DFT results

We ran DFT (r2SCAN) on an O atom (bonded to 1 Ga and 2 Zn; 2.98 Å from the defect) at an O vacancy holding one H (charge -1; as H on metal; the missing O was bonded to 2 Ga and 1 Zn; nearest metals Ga at 1.7 Å, Ga at 1.8 Å, Zn at 3.1 Å, Zn at 3.3 Å and In at 3.4 Å) in underdense amorphous InGaZnO4 of density 5.24 g/cm³ (remark: such values missed their lab check; a learned potential made the glass; metals trap two of the electrons, and in HSE06 such forms are almost never as stable as charge +1) and found that its electric quadrupole coupling constant C_Q of the O-17 nucleus is 4.66 MHz and its EFG asymmetry parameter η is 0.50.